gas-phase reaction SiH3Et → SiH4 + C2H4
functional: PBE0-D3(BJ)
remark: not checked against measurements
ΔH‡ (298 K), one step: 319.9 kJ mol⁻¹
single-step entropy of activation, ΔS‡, at 298 K and 1 bar: -14 J/(mol K)

CaO in the rock-salt structure, stress-free, space group Fm-3m, pseudocubic axes a ≤ b ≤ c
functional: LDA
remark: the same calculation in r2SCAN+rVV10 missed its lab check
frequency of the a-polarised soft phonon: 291 cm^-1
polar soft-mode frequency ω$_{SM}$ along b: 291 cm^-1
ω$_{soft}$ (E ∥ c): 291 cm^-1
fractional soft-mode contribution to ε$_{ion}$ along a: 1
proportion of the ionic dielectric response along b arising from the soft phonon: 1
soft-mode share of the c-axis lattice permittivity: 1